Calculated properties

Sr3GaNbO7 (space group I4mm, No. 107)
functional: DFT (LDA)
calculated VBM–CBM gap: 0.37 eV

Mg2ZrO4 (space group Fd-3m, No. 227)
functional: PBE0
calculated VBM–CBM gap: 6.79 eV

ordered Mg0.2Zn0.8Se0.6Te0.4 (space group R3m, No. 160)
functional: DFT-PBEsol
calculated VBM–CBM gap: 0.73 eV

ordered Ge0.5Si0.5O2 (space group Cmmm, No. 65), shear strain of +3% between the [001] and [010] directions
functional: GW (G0W0 from PBE)
calculated VBM–CBM gap: 5.03 eV

ordered Ta0.5Nb1.5CN (space group Pmm2, No. 25)
functional: PW91
calculated VBM–CBM gap: 0.00 eV

Cu2ScGaO4 (space group P-3m1)
functional: DFT-r2SCAN
calculated VBM–CBM gap: 1.40 eV

Rb4CrPtF12 (space group R-3m, No. 166)
functional: DFT-HSE06
calculated VBM–CBM gap: 0.00 eV

ordered LiNb0.5Ta0.5O3 (space group R3, No. 146)
functional: DFT-PBEsol
calculated VBM–CBM gap: 4.09 eV

HfPtTe4 (space group P2/m, No. 10)
functional: vdW-DF-cx
calculated VBM–CBM gap: 0.00 eV

Cd4SSeTe2 (space group P2/m)
functional: HSEsol
calculated VBM–CBM gap: 0.00 eV

TiMoC2 (space group R-3m, No. 166), under uniaxial strain of +2.4% in the [0001] direction, other dimensions fixed
functional: DFT-r2SCAN
calculated VBM–CBM gap: 0.00 eV

ordered Ge1.5Si1.5N4 (space group Cc, No. 9), ε_biax = +2.4% in the (001) plane, all other strains zero
functional: HSE06@PBE
calculated VBM–CBM gap: 4.06 eV

CuBiC2O6 (space group R-3, No. 148)
functional: DFT-r2SCAN
calculated VBM–CBM gap: 1.19 eV

AlB3N4 (space group Pmm2, No. 25), under 8 GPa
functional: PBEsol+D3(BJ)
calculated VBM–CBM gap: 1.88 eV

cubic perovskite LaAlO3
functional: GW (G0W0 from PBE)
calculated VBM–CBM gap: 4.70 eV
experiment: LaAlO3 (perovskite): band gap 5.6 eV (d-state bandgap)

Co2PdFe (space group P21/m), -1.5% biaxial strain in the (001) plane
functional: DFT-PBEsol
calculated VBM–CBM gap: 0.00 eV